When Na3Cu3P2Se7S [P1] is calculated with HSE06 hybrid DFT (remark: doubtful: it includes the strain energy of another functional's geometry), the ΔH$_{mix}$ relative to Na$_3$Cu$_3$P$_2$S$_8$ (P1) and Na$_3$Cu$_3$P$_2$Se$_8$ (P1) is 1.166 meV atom⁻¹.